First-principles data

According to DFT-r2SCAN, an O atom (bonded to 2 In and 2 Zn; 3.61 Å from the defect) at interstitial H (charge -1; as a hydroxyl; nearest metals Ga at 2.5 Å, In at 2.7 Å, Zn at 3.0 Å, In at 3.4 Å and In at 3.5 Å) in a-InGaZnO4 cooled at a rate of 270 × 10¹² K/s (remark: not checked against measurements; a learned potential made the glass; it may ionize in a larger cell; metals trap two of the electrons, and in HSE06 such forms are almost never as stable as charge +1; without the cell's charged background, about 0.2 eV higher per unit of positive charge; with the core hole its sign may differ) has an initial-state O 1s binding-energy shift (relative to its element's mean in the defect-free film) of -0.52 eV and an initial-state O 1s binding-energy shift (relative to the same atom without the defect) of 0.01 eV.